We ran rev-vdW-DF2 on gaseous Zr(C7H14NO)4 (C7H14NO has SMILES CC(C)N=C([O-])C(C)C) (from the crystal with space group P-1, 4 formula units per primitive cell) and found that its dipole moment is 0.36 D, its mean Zr-O bond length is 2.224 Å and its mean Zr-N bond length is 2.296 Å.
We ran HSE06 (partly with r²SCAN force constants) + T-matrix and Boltzmann transport on a Ta-on-Si substitution in 3C-carborundum in #216 (charge +1, no free-carrier scattering, 1e20 defects/cm³) (remark: the same calculation in r2SCAN missed its lab check on dopants that give free carriers; the defect's scattering is probably a little low; from a small supercell, whose images affect the defect strongly) and found that its reduction of the lattice thermal conductivity at 300 K is 69 % and its added thermal resistivity at 300 K is 4.1 m K/kW.
We ran r²SCAN-D4//ωB97X-D3(BJ) on the reaction HONO(g) + e⁻ → NO⁺(g) + OH(g) + 2e⁻ (parent molecule: nitrous acid) and found that its thermochemical threshold energy at 0 K is 11.72 eV.
We ran LAK on r²SCAN geometries on a Zn atom (bonded to 4 O at 1.93 to 2.00 Å) (the lower in coupling of 2 such) in amorphous oxide of In and Zn in the atomic ratio 1:5 (defect-free, quenched sample 2) (remark: such values missed their lab check; a learned potential made the glass) and found that its quadrupole coupling C_Q of ⁶⁷Zn is -8.3 MHz.
We ran RPBE on a 6-atom W cluster on TiN(111), with a full layer of NH in the places of the next N (unreacted with the surface) (remark: the same calculation in r2SCAN+rVV10 missed its lab check; a larger cell may hold a lower, longer shape; rests on an intact structure that is metastable against reacting with the surface; an idealized termination) and found that its energy of the heaped or upright form less the flat-lying form is -5.24 eV.
When Mo(CO)6/Mo(110) is calculated with optB88-vdW//rev-vdW-DF2 (remark: the same calculation in rev-vdW-DF2 missed its lab check), the adsorption energy (negative if bound) is -4.40 eV and the formation energy (against Mo(s), CH4(g), H2O(g) and H2(g)) is 6.32 eV.
When gaseous Sb(OEt) (name: ethoxoantimony) is calculated with binary-encounter-Bethe (BEB) theory on Hartree-Fock orbitals with an ωB97M-V threshold (remark: not checked against measurements), the electron-impact ionization rate coefficient (Maxwellian electrons, kT = 2 eV) is 6.6e-16 m³/s, the electron-impact ionization rate coefficient (Maxwellian electrons, kT = 3 eV) is 3.9e-15 m³/s, the electron-impact ionization rate coefficient (Maxwellian electrons, kT = 5 eV) is 2e-14 m³/s and the electron-impact ionization rate coefficient (Maxwellian electrons, kT = 10 eV) is 8.8e-14 m³/s.
When a Hf atom (in H4HfN2; bonded to 2 N, and to 4 N of the surface) of the adsorbed product of the step N-H* + N-Hf(NH2)3* → (N)2Hf(NH2)2* + NH3 (earlier: HfCl4 binds at N-H and loses Cl as HCl, then NH3 replaces the grafted group's Cl with NH2, releasing HCl (three times)) on β-Si3N4(0001) with 6.0 NH2 and 6.0 NH per nm² (coverage 0.67 per nm²) is calculated with r²SCAN ΔSCF on r²SCAN+rVV10 geometries (remark: its lab check passed, but had no case like this; its calibration, in a metal, may not carry over; the product may have lower forms; less sure for a transition metal in a compound), the core-level Hf 4f7/2 binding energy (from the vacuum level of the adsorbate-free surface, calibrated to one measured line) is 19.41 eV.
When gaseous PtH (name: platinum monohydride) is calculated with ωB97M-V//ωB97X-D3(BJ) (remark: not checked against measurements; unsure, as CCSD(T) disagrees; includes a large, rough spin-orbit shift), the vertical electron affinity is 1.09 eV, the adiabatic electron affinity is 1.09 eV and the anion vertical detachment energy is 1.09 eV.
We ran scalar-relativistic r²SCAN on a single gas-phase pair of neutral F and As atoms (lowest electronic state found, spin-unrestricted) and found that its net number of unpaired spins (1 Å apart) is 2, its net number of unpaired spins (1.1 Å apart) is 2, its net number of unpaired spins (1.2 Å apart) is 2, its net number of unpaired spins (1.3 Å apart) is 2, its net number of unpaired spins (1.4 Å apart) is 2 and its net number of unpaired spins (1.5 Å apart) is 2.
We ran r2SCAN on the N–Si complex (N_{i}–Si_{Al}) in wurtzite aluminium nitride in #186 (in its lowest form at each charge) (remark: not checked against measurements) and found that its lowest principal value of the elastic dipole (positive if it expands the crystal) (charge 0) is 3.7 eV, its middle principal value of the elastic dipole (positive if it expands the crystal) (charge 0) is 4.1 eV and its highest principal value of the elastic dipole (positive if it expands the crystal) (charge 0) is 20.7 eV.
We ran r2SCAN on the vacancy–F complex (V_{Ge}–F_{O}) in α-quartz germanium(IV) oxide (in its lowest form at each charge) (remark: the supercell may bias an open shell's anisotropy; not checked against measurements) and found that its lowest principal value of the elastic dipole (positive if it expands the crystal) (charge 0) is -10.1 eV, its middle principal value of the elastic dipole (positive if it expands the crystal) (charge 0) is -2.2 eV and its highest principal value of the elastic dipole (positive if it expands the crystal) (charge 0) is 4.3 eV.